Calculated properties

Q: What does DFT-PBE give for ScAlN2 (P3m1)?
A: The static relative permittivity is 11.6.

Task: estimate the DFT-r2SCAN result for KSrCO3F (P-6m2) (+3% uniaxial strain along [0001]).
Answer: static relative permittivity 10.0